{"compound": "non-crystalline SiO2 having 1.4 free OH groups per nm² of surface", "system": "one impact of a neutral 25 eV Ne atom, incident along the normal, aimed at a point 0.1 Å from the highest Si atom, on a line that passes 1.28 Å from O at the top and 1.96 Å from H 0.1 Å above the top, slab at 0 K, depths below the host's highest atom, negative above it", "method": "r2SCAN molecular dynamics", "remark": "the total energy wasn't well conserved; one trajectory, not a mean; a learned potential made the glass", "potential energy change ΔV at 30.1 fs along the trajectory [eV]": 7.59, "potential energy change ΔV at 37.6 fs along the trajectory [eV]": 7.51, "potential energy change ΔV at 45.1 fs along the trajectory [eV]": 9.76, "potential energy change ΔV at 85.6 fs along the trajectory [eV]": 9.87, "potential energy change ΔV at 247.2 fs along the trajectory [eV]": 6.90}
{"compound": "adlayer of CN on Al-terminated D023-ZrAl3(110)", "system": "in-plane cell area 1.47 nm²", "method": "rev-vdW-DF2", "remark": "the surface itself rearranges; at best metastable in rev-vdW-DF2; lies above a mixture of thinner and denser layers in rev-vdW-DF2", "work function at a coverage of 5.4 per nm² [eV]": 4.74}
{"compound": "I adatom on the Ru(0001) surface with an initial O areal density of 9.8 nm⁻²", "system": "in-plane cell area 1.02 nm²", "method": "rev-vdW-DF2", "shortest adsorbate-to-substrate I–Ru bond distance [Å]": 2.74}
{"compound": "pseudomorphic Si0.5Ge0.5/Si(001)", "system": "Ge atom (bonded to 3 Si at 2.39 to 2.48 Å; 2.0 Å from the defect's centre; 7.8 Å into the Si0.5Ge0.5 from the other interface) at a Si vacancy (charge -2; 7.7 Å into the Si0.5Ge0.5 from the interface) in a stack", "method": "r2SCAN ΔSCF on HSE06 geometries", "remark": "atoms' shifts narrowly missed their lab check; one small model of the interface; not converged with the cell's size", "Ge 2p binding energy minus its average over interior sites of the Si0.5Ge0.5 without the defect [eV]": -1.05}
{"compound": "gas-phase dissociation Hf(GeH3)(NMe2)3 → Hf(NMe2)3 + GeH3", "method": "r2SCAN-D4//ωB97X-D3(BJ)", "remark": "not checked against measurements", "BDE at 0 K [eV]": 3.03}
{"compound": "amorphous 2:1:3 indium-gallium-zinc oxide", "system": "In atom (neighbours O at 2.06, 2.08, 2.16, 2.25 and 2.40 Å; nearest metal Zn at 3.23 Å; 2.36 Å from the defect) at interstitial H (charge +1; as a hydroxyl; nearest metals In at 2.4 Å, Zn at 2.4 Å, Zn at 2.5 Å, Zn at 2.6 Å and Zn at 2.7 Å)", "method": "LAK ΔSCF on r2SCAN geometries", "remark": "not checked against measurements; a learned potential made the glass; without the cell's charged background, about 0.2 eV higher per unit of positive charge", "In 3d chemical shift in binding energy, referenced to the average of all In sites in the defect-free film [eV]": 0.68}
{"compound": "V2AlC", "space_group": "P6_3/mmc", "system": "calcium dopant on an aluminum site", "method": "DFT-r2SCAN", "Ca magnetic moment [μ_B]": 0, "Ω_rel [Å³]": 11.6, "closest Ca-V contact [Å]": 2.81, "closest Ca-Al contact [Å]": 2.94}
{"compound": "SiCl3N(C(CH3)(NCH3))(CH3) on the NiSi(010) surface terminated by both Ni and Si (axes b < a < c)", "method": "RPBE//rev-vdW-DF2", "remark": "the same calculation in rev-vdW-DF2 missed its lab check; a lower, chelated state may have been missed; may include a sideways shift of the top layer, which this method favours", "formation energy referenced to gas-phase CH4, NH3, SiH4, HCl and H2 [eV]": 2.97}
{"compound": "amorphous 3:1:1 indium-gallium-zinc oxide", "system": "O atom (bonded to 2 In and 2 Ga; 3.38 Å from the defect) at an O vacancy with one H 3.6 Å away (charge -1; as H on metal; the missing O was bonded to 3 In; the metals nearest to the vacant site are Ga at 1.7 Å, In at 1.7 Å, In at 2.3 Å, In at 3.1 Å and In at 3.1 Å)", "method": "DFT-r2SCAN", "remark": "such values missed their lab check; a learned potential made the glass; it may ionize in a larger cell; metals trap two of the electrons, and in HSE06 such forms are almost never as stable as charge +1; the sign means little, as η is near 1", "nuclear quadrupole coupling constant C_Q of ¹⁷O [MHz]": -3.13, "asymmetry parameter of the nuclear quadrupole interaction": 0.99}
{"compound": "BN", "space_group": "F-43m", "system": "interstitial silver", "method": "DFT-r2SCAN", "remark": "this charge state isn't settled; may be far off, from a poor partition", "Bader charge on Ag for defect charge state q = +3 [e]": 0.81}
{"compound": "corundum-type Ga2O3", "system": "cerium dopant on a gallium site", "method": "DFT-r2SCAN", "unpaired-spin count for q = +1": 0.0, "unpaired-spin count for q = 0": 1}
{"compound": "Ge", "system": "defect pair of a germanium vacancy and a germanium vacancy, total spin moment of 2 μB in the -2 charge state and 1 μB in the -3 charge state", "method": "DD-r2SCAN", "remark": "the spin is unsure; a lower electronic state was found; less sure for a partly filled level; such barriers missed their lab check, and real ones can be far lower", "Marcus activation energy for electron capture by the defect in charge state -2 [eV]": 0.25, "Marcus barrier for hole capture in charge state -3 [eV]": 1.06}